Simulation summary

Ge2As2Te5(0001) (P-3m1) on CaO(100) (Fm-3m) by r2SCAN+rVV10 => work of separation 0.375 J/m², shortest distance across 3.36 Å, interface dipole 0.356 eV
CaI2(0001) (P-3m1) on LaBr3(10-10) (P6_3/m) by r2SCAN+rVV10 => work of separation 0.147 J/m², shortest distance across 3.79 Å, interface dipole -0.173 eV
Si(110) (Fd-3m) on Cu2SnS3(010) (Cc) by r2SCAN+rVV10 => work of separation 2.35 J/m², shortest distance across 2.23 Å, interface dipole -0.159 eV
Ir(111)/ZrO2(100) (polar orthorhombic hafnia type) by r2SCAN+rVV10 (remark: this method failed a lab check: a work of adhesion's change between two substrates) => work of separation 1.68 J/m², work of adhesion (at most twice the metal's surface energy) 1.68 J/m², contact angle 115 degrees
MgB2(10-10) (P6/mmm) on SrHfO3(001) (Pnma) by r2SCAN+rVV10 (remark: this method failed a lab check: work of separation) => work of separation 2.21 J/m²
P42/mnm TiO2(100) on C2/m Zn2V2O7(111) by r2SCAN+rVV10 => work of separation 1.22 J/m², shortest distance across 1.96 Å, interface dipole 0.444 eV
PbTe(110) (Fm-3m) on CdSiAs2(110) (I-42d) by r2SCAN+rVV10 => work of separation 0.513 J/m², shortest distance across 2.59 Å, interface dipole -0.373 eV
BaNbO3(110) (Pm-3m) on CaO(100) (Fm-3m) by r2SCAN+rVV10 (remark: this method failed a lab check: work of separation) => work of separation 0.893 J/m²
BaO(100) (Fm-3m) on Sr2ZnN2(001) (I4/mmm), coincidence cell 2 by r2SCAN+rVV10 => work of separation 0.424 J/m², shortest distance across 2.71 Å, interface dipole -0.153 eV
Fm-3m MgS(100) on R-3c LaAlO3(10-14) by r2SCAN+rVV10 => work of separation 1.13 J/m², shortest distance across 1.99 Å, interface dipole 0.410 eV
Ba2Nb5O9(001) (P4/mmm) on InAs(110) (F-43m) by r2SCAN+rVV10 (remark: this method failed a lab check: work of separation) => work of separation 0.791 J/m²
NaAlF4(010) (Cmcm) on LaSb5O12(10-14) (R-3m) by r2SCAN+rVV10 => work of separation 0.256 J/m², shortest distance across 2.21 Å, interface dipole -0.793 eV
P63/mmc BN(0001) on Pn-3m Cu2O(110) by r2SCAN+rVV10 => work of separation 0.654 J/m², shortest distance across 2.05 Å, interface dipole -1.23 eV
F-43m LiZnP(110) on Pnma Sb2S3(100) by r2SCAN+rVV10 => work of separation 0.415 J/m², shortest distance across 2.41 Å, interface dipole -0.0438 eV
R-3m CdCl2(0001) on P63/mmc InGaO3(10-10), fit 3 by r2SCAN+rVV10 => work of separation 0.277 J/m², shortest distance across 3.12 Å, interface dipole -0.265 eV
TaS2(0001) (P6_3/mmc) on Al(111) (Fm-3m) by r2SCAN+rVV10 => work of separation 1.12 J/m², shortest distance across 2.48 Å, contact potential 1.95 eV